First-principles data

SiH3CH3 on Cl-covered, Si-terminated TiSi2(111) (C54 phase, Cl coverage 10.3 nm⁻²), surface cell area 1.36 nm²; rev-vdW-DF2 (remark: the surface itself rearranges; the layer rearranges into a lower form than its reference; may include a further rebuilding of the surface); length of the C–H bond in the adsorbed state 1.10 Å; length of the C–Si bond in the adsorbed state 1.88 Å; d_max(Si-H) within the adsorbate 1.50 Å
HfCp2(NH) adsorbed on Hf/N-terminated HfN(100); rev-vdW-DF2 (remark: an adsorbate's ring lies on the surface, and has nearly left its metal); length of the C–H bond in the adsorbed state 1.18 Å; longest C-C bond length in the adsorbate 1.49 Å; length of the Hf–N bond in the adsorbed state 2.01 Å